crystal; symmetry; system; theory; remark; result
adsorbate-free Mo (110) facet; -; "surface Mo atom (bonded to 10 Mo, and to W and Cl of the adsorbate; 0.1 Å above the adsorbate-free surface's top heavy atom; one of 2 alike) beside reacted WOCl4 (split into Cl3OW (on Mo) and Cl (on Mo)), coverage 0.89 × 10¹⁴ cm⁻²"; r²SCAN ΔSCF on r²SCAN+rVV10 geometries; "its lab check passed, but had no case like this; other products may be lower"; "core-level Mo 3d5/2 binding energy (from the Fermi level, calibrated to one measured line) 227.63 eV; core-level Mo 3d5/2 binding-energy shift (relative to the substrate's own line) -0.26 eV; initial-state part of the Mo 3d5/2 shift (relative to the substrate's own line) -0.19 eV; final-state (screening) part of the Mo 3d5/2 shift (relative to the substrate's own line) -0.07 eV"
saddle-point configuration for an inward H hop at the Ru(10-11) surface; -; 1.5 hydrogen atoms nm⁻², on the path linking the energetically preferred surface and subsurface (to 2.15 Å depth) positions; rev-vdW-DF2; -; "largest displacement of a host atom 0.27 Å; strain energy of the host lattice 0.47 eV"
indium zinc oxide (amorphous, 5 In per 1 Zn); -; "O atom (neighbours In at 2.06 Å (which has 6 O), In at 2.09 Å (5 O), In at 2.11 Å (6 O); 2.67 Å from the defect) at an O vacancy with one H 3.7 Å away (charge -1; as H on metal; the missing O was bonded to 3 In; the metals nearest to the vacant site are In at 1.9 Å, In at 2.0 Å, In at 2.4 Å, In at 2.7 Å and Zn at 4.0 Å)"; r2SCAN; "such values missed their lab check; a learned potential made the glass; the structure isn't a minimum in HSE06; it may ionize in a larger cell; metals trap two of the electrons, and in HSE06 such forms are almost never as stable as charge +1"; "quadrupole coupling C_Q of ¹⁷O 3.82 MHz; field-gradient asymmetry η 0.59"
a shorted capacitor of polar (Pca21) Hf0.5Zr0.5O2 (001) between Ta-ended TaN(111) electrodes; -; 8 cation planes thick, ordered alloy, rock-salt TaN strained to fit the film, abrupt single-domain model, polarization counted from cubic fluorite, with 1 O removed for each outermost cation at its top interface, polarized away from the top interface, at the interface that the polarization points toward; r²SCAN+rVV10; not checked against measurements; "areal density of contacts from the film's O to the electrode's Ta 10.1 per nm²; shortest length of contacts from the film's O to the electrode's Ta 1.99 Å; mean length of contacts from the film's O to the electrode's Ta 2.12 Å; areal density of contacts from the film's Zr to the electrode's Ta 15.1 per nm²; shortest length of contacts from the film's Zr to the electrode's Ta 2.90 Å; mean length of contacts from the film's Zr to the electrode's Ta 3.32 Å"
amorphous InGaZnO4 quenched at 3 K/ps; -; "Zn atom (neighbours O at 1.91, 1.96 and 2.11 Å; H at 1.56 Å; nearest metal Ga at 2.88 Å; 1.56 Å from the defect) at an O vacancy holding one H (charge -1; as H on metal; the missing O was bonded to 1 In, 1 Ga and 1 Zn; nearest metals Ga at 1.6 Å, In at 1.9 Å, Zn at 1.9 Å, Ga at 3.2 Å and In at 3.5 Å)"; r²SCAN ΔSCF; "not checked against measurements; a learned potential made the glass; metals trap two of the electrons, and in HSE06 such forms are almost never as stable as charge +1; includes a lasting rearrangement of the glass; without the cell's charged background, about 0.2 eV higher per unit of positive charge"; core-level Zn 2p binding-energy shift (relative to its element's mean in the defect-free film) -0.05 eV
gaseous GeBr3I; -; name: tribromoiodogermane; G0W0@ωB97X-D3(BJ)//ωB97X-D3(BJ); -; "binding energy of occupied level 1 (counted from the highest, with levels of like energy grouped) 10.3 eV; binding energy of occupied level 2 (counted from the highest, with levels of like energy grouped) 11.0 eV; binding energy of occupied level 3 (counted from the highest, with levels of like energy grouped) 11.2 eV; binding energy of occupied level 4 (counted from the highest, with levels of like energy grouped) 11.7 eV; binding energy of occupied level 5 (counted from the highest, with levels of like energy grouped) 13.2 eV; binding energy of occupied level 6 (counted from the highest, with levels of like energy grouped) 13.5 eV"
atomic H on H-precovered (10.2 nm⁻²) Co/Si-terminated CoSi(100); -; supercell area of 1.56 nm²; rev-vdW-DF2; this method missed its lab check on clean surfaces; formation energy (against H2(g)) 0.01 eV
rutile germanium oxide; -; Rh substitutional on Ge (Rh_{Ge}), spin magnetic moments of 1 and 0 μB in charge states 0 and -1, respectively; HISS; this method missed its lab check; "transition level above valence band (0/-1) 2.26 eV; transition level below conduction band (0/-1) 2.78 eV"
V_O at the 180° (010) domain wall in orthorhombic Pca2_1 HfO2; -; with the tetragonal pattern kept and the polar layers in register, at +1% biaxial strain across the polar axis, charge +2, defect at (0.25, 0.75, 0.25) of the non-polar parent's cell, 3-fold O site, one defect per 53 Å² of wall; HSE06 on r²SCAN+rVV10 geometries; "not checked against measurements; the wall slides freely from some places; the wall is held partway through a step, so it depends on the defects' spacing; uncorrected for its images' field, which can attract the wall"; binding energy to the wall (positive if they attract) 0.496 eV
one additional S atom incorporated in an amorphous W2N matrix; -; averaged over supercells, no ZPE correction; PBEsol on rescaled r²SCAN geometries; "not checked against measurements; a site's energy may be too low, if the glass itself settled; a cell of the glass isn't fully settled; a most stable site has a host atom moved to another place, and a lower one may have been missed; the glass itself settled at a site, which makes this unsure; a learned potential made the glass"; solution energy at the most stable site (per atom, from triplet S2 gas) -2.11 eV
cubic yttrium(III) oxide; Ia-3; H–H defect pair (H_{i}–H_{i}), charge +1, spin 1/2, about C1 symmetry, nucleus: O with 4 Y at 2.26 to 2.32 Å and 1 H at 2.43 Å, 2.43 Å from the atom with the most spin; HSE06; this charge is never the stable one; net p spin on the atom (in its PAW sphere) 0.060 electrons
Ta atom dissolved interstitially in amorphous Pd80Si20; -; relaxed from the largest voids, site-averaged; RPBE on r²SCAN geometries; "not checked against measurements; a learned potential made the glass; other atoms move most in some hops"; solution energy at the easiest hop's saddle (against bulk Ta) 0.53 eV
α-cristobalite SiO2(101) with a single-silanol density of 4.9 nm⁻²; -; band of the Si-O stretch of OH bonded to Hf and Si (one mode per cell) at the reacting site before the step O-HfCl3* + H2 → O-HfHCl2* + HCl (earlier: HfCl4 binds at O-H and loses Cl as HCl), 1.6 nm² surface cell; PBEsol; "not checked against measurements; less sure, as it couples to atoms that were held; rough, from few k-points"; infrared intensity (per cell, summed over both in-plane directions) 500 km/mol
Ta-terminated θ-TaN(0001) surface, free of adsorbates; -; etch step ClF3(g) → Cl (on 3 Ta) + 3 F (each on 3 Ta) (ClF3 breaking its Cl-F bond), 0.89 nm² supercell; r²SCAN+rVV10; "not checked against measurements; its electronic state is in doubt; the surface is metastable, as it has a lower form"; reaction energy (from the separated reactants to the product) -17.33 eV
single Ta atom adsorbed at an A-type, square-microfaceted step of Pd(111); -; -; transition-state theory on RPBE with PBEsol's prefactor; "the same calculation in r2SCAN+rVV10 missed its lab check on barriers; the adatom is metastable, as it's lower once it enters or rearranges the surface; the slab's magnetism may be an artefact"; "rate per path of descending the step by a hop (25 °C) 5.2e-18 s⁻¹; rate per path of descending the step by a hop (100 °C) 4.6e-12 s⁻¹; rate per path of descending the step by a hop (250 °C) 2.8e-05 s⁻¹; rate per path of descending the step by a hop (400 °C) 0.16 s⁻¹"
otherwise H-covered diamond(111); -; reaction PH3(g) → PH2* + H* (dissociative adsorption) at two neighbouring top atoms (bare C and bare C), 0.88 nm² cell; HSE06-D3(BJ)//r²SCAN+rVV10; "r2SCAN+rVV10 missed its lab check on barriers; a spin crossing wasn't calculated; a structure isn't fully relaxed; its electronic state is in doubt"; transition-state energy (relative to the separated reactants) -0.26 eV
baddeleyite (zirconium oxide); -; Si–N defect pair (Si_{Zr}–N_{O}), charge 0, spin 1/2, on the O site with 4 Zr at a mean 2.21 Å, about C1 symmetry, nucleus: O with 3 Zr at 2.07 to 2.17 Å, 2.41 Å from the atom with the most spin; HSE06; this charge is never the stable one; "isotropic ¹⁷O hyperfine coupling a -46.2 MHz; axial ¹⁷O hyperfine coupling b (A∥ = a + 2b) -22.7 MHz; quadrupole coupling eQVzz/h of ¹⁷O -1.05 MHz; field-gradient asymmetry η 0.88; net spin on the atom (in its Voronoi cell) 0.134 electrons; net s spin on the atom (in its PAW sphere) 0.006 electrons"
AlN; F-43m; in shear on (111) along [-1-12], other stresses relaxed; r2SCAN; past the first instability in r2SCAN; "strain energy (at 21% shear strain) 173.3 meV/atom; strain energy (at 24.5% shear strain) 240.6 meV/atom; strain energy (at 28% shear strain) 317.3 meV/atom; strain energy (at 31.5% shear strain) 401.2 meV/atom; strain energy (at 35% shear strain) 489.4 meV/atom; strain energy (at 38.5% shear strain) 577.5 meV/atom"
Ti-alloyed polar Pca2₁ HfO2 with Ti on 6.25% of cation sites; -; Hf30Ti2O64 SQS (one configuration), (111) film strained biaxially by -2%, collective polarization reversal with role reversal of polar and spacer layers; r²SCAN+rVV10; "this method missed its lab check; real films switch at far lower fields"; "intrinsic coercive field from the path's steepest slope (forward) 13.8 MV/cm; intrinsic coercive field from the path's steepest slope (backward) 12.0 MV/cm"
gaseous Ga(allyl)Me2; -; name: (allyl)dimethylgallium; G0W0@ωB97X-D3(BJ)//ωB97X-D3(BJ); not checked against measurements; "binding energy of occupied level 8 (counted from the highest, with levels of like energy grouped) 14.6 eV; binding energy of occupied level 9 (counted from the highest, with levels of like energy grouped) 16.0 eV; binding energy of occupied level 10 (counted from the highest, with levels of like energy grouped) 18.4 eV; binding energy of occupied level 11 (counted from the highest, with levels of like energy grouped) 21.7 eV; binding energy of occupied level 12 (counted from the highest, with levels of like energy grouped) 24.9 eV; binding energy of occupied level 13 (counted from the highest, with levels of like energy grouped) 25.2 eV"
amorphous phase of In-Ga-Zn-O with 1:1:4 cation stoichiometry; -; "O atom (bonded to 1 In and 3 Zn; 2.75 Å from the defect) at an O vacancy holding one H (charge +1; as H on metal; the missing O was bonded to 1 In and 3 Zn; nearest metals Zn at 1.8 Å, Zn at 1.8 Å, Zn at 2.0 Å, In at 2.4 Å and Ga at 3.6 Å)"; HSE06 on r²SCAN geometries; "such values missed their lab check; a learned potential made the glass"; quadrupole coupling C_Q of ¹⁷O 4.13 MHz
near-interfacial V_O in model 2 of an amorphous SiO2/InGaZnO4 bilayer, both layers amorphous; -; 0.5 Å into the amorphous InGaZnO4 from interface 2, total charge 0, reaction: the O vacancy + H2 → 2 H on its cations; r²SCAN + transition-state theory with a kT/h prefactor; "one path at one site in one model; not checked against measurements"; "log10 of the zero-point-corrected forward rate per second (at 125 °C) -1.2; log10 of the zero-point-corrected forward rate per second (at 400 °C) 4.8; log10 of the zero-point-corrected reverse rate per second (at 125 °C) -13.6; log10 of the zero-point-corrected reverse rate per second (at 400 °C) -2.5"
amorphous In-Ga-Zn oxide (In:Ga:Zn = 1:3:2); -; "Ga atom (bonded to 5 O; 3.72 Å from the defect) at an O vacancy (charge 0; the missing O was bonded to 2 Ga and 2 Zn; nearest metals Zn at 1.5 Å, Ga at 1.5 Å, Zn at 2.3 Å, Ga at 2.3 Å and Ga at 3.5 Å)"; r2SCAN; "not checked against measurements; a learned potential made the glass; with the core hole its sign may differ"; "initial-state Ga 1s binding-energy shift (relative to its element's mean in the defect-free film) 0.05 eV; initial-state Ga 1s binding-energy shift (relative to the same atom without the defect) 0.04 eV"
an O vacancy near the interface of amorphous Al2O3 on ZnO(11-20); -; 2.1 Å into the amorphous Al2O3 from interface 1, total charge +2, reaction: H in the O vacancy + H on a nearby anion → the vacancy + H2; r²SCAN + harmonic transition-state theory; "one path at one site in one model; only one step of a longer route, starting from an intermediate; only H's modes are counted; no tunnelling; not checked against measurements"; "kinetic isotope effect on the reverse rate, hydrogen over deuterium (at 125 °C) 2.5; kinetic isotope effect on the reverse rate, hydrogen over deuterium (at 400 °C) 2.1"
gallium zinc oxide (amorphous, 2 Ga per 1 Zn); -; Zn atom (bonded to 4 O at 1.94 to 2.02 Å), melt-quench model no. 4, without defects; r2SCAN; "such values missed their lab check; a learned potential made the glass"; "quadrupole coupling C_Q of ⁶⁷Zn 18.8 MHz; field-gradient asymmetry η 0.57"
indium gallium oxide (amorphous, 1 In per 5 Ga); -; "O atom (bonded to 1 In and 2 Ga; 2.85 Å from the defect) at an O vacancy holding one H (charge -1; as H on metal; the missing O was bonded to 1 In and 2 Ga; nearest metals In at 1.9 Å, Ga at 2.0 Å, Ga at 2.8 Å, Ga at 3.5 Å and Ga at 3.6 Å)"; r2SCAN; "not checked against measurements; a learned potential made the glass; it may ionize in a larger cell; metals trap two of the electrons, and in HSE06 such forms are almost never as stable as charge +1; without the cell's charged background, about 0.2 eV higher per unit of positive charge; with the core hole its sign may differ"; "initial-state O 1s binding-energy shift (relative to its element's mean in the defect-free film) -0.28 eV; initial-state O 1s binding-energy shift (relative to the same atom without the defect) -0.19 eV"
the reaction MoI4* → MoI3* + I* on Si-terminated Mo3Si(110) precovered with 3.7 N(CH3)2 per nm²; -; 1.35 nm² cell; rev-vdW-DF2; "this method missed its lab check on clean surfaces' barriers; the barrier may be too high, as the path starts above the reactants' lowest state; the layer rearranges into a higher form than its reference, and a lower one may exist; the search may have missed a lower arrangement of the layer; any barrier to entering the layer is left out"; energy of the transition state relative to the gas-phase reactant -0.62 eV
first intermediate in the aqueous cleavage of the Si-O bond of Si(OH)3-OH by acid hydrolysis with H3O⁺; -; "6 further explicit waters, etchant at 1 mol/L, associative path; at this point: adduct"; ωB97M-V/SMD//B3LYP-D4; -; "Si-O Wiberg bond order (bond to the leaving group) 0.44; intrinsic atomic orbital charge on the central Si 1.89 e; intrinsic atomic orbital charge on the leaving O -0.72 e"
Al2O3 film on the Si(001) substrate; -; "O atom (bonded to 3 Al at 1.73 to 2.03 Å; 3.3 Å from the defect's centre; 2.5 Å into the amorphous Al2O3 from the interface) at a Si dangling bond (backed by two Si and one O) (charge -1; 0.6 Å into the Si from the interface) in a stack"; PBEsol ΔSCF on HSE06 geometries; "atoms' shifts narrowly missed their lab check; one small model of the interface"; "core-level O 1s binding-energy shift (relative to the same atom without the defect) -0.31 eV; initial-state part of the O 1s shift (relative to the same atom without the defect) -0.16 eV; final-state (screening) part of the O 1s shift (relative to the same atom without the defect) -0.15 eV"
a shorted capacitor of polar (Pca21) Hf0.5Zr0.5O2 (001) between Ti-ended TiN(111) electrodes; -; 8 cation planes thick, ordered alloy, rock-salt TiN strained to fit the film, single domain, polarization counted from cubic fluorite, with Al in place of all the outermost cations and 1/2 O removed for each outermost cation at its top interface, polarized toward the top interface; PBEsol on r²SCAN+rVV10 geometries; "the same calculation in HSE06 missed its lab check; an interface reacted"; "electron barrier (interface that the polarization points away from) 0.73 eV; electron barrier (interface that the polarization points toward) 0.48 eV; hole barrier (interface that the polarization points away from) 3.29 eV; hole barrier (interface that the polarization points toward) 3.55 eV"
splitting of surface-bound NiCl into adsorbed nickel and chlorine atoms on Al-terminated NiAl(100); -; -; optB88-vdW//rev-vdW-DF2; the same calculation in rev-vdW-DF2 missed its lab check; activation barrier from the adsorbed reactant 0.31 eV
an adlayer of NH2 on Al-terminated D023-ZrAl3(110); -; 1.47 nm² cell; optB88-vdW//rev-vdW-DF2; "not checked against measurements; the surface itself rearranges"; mean formation energy per adsorbate (10.2 per nm², against NH3(g) and H2(g)) -0.89 eV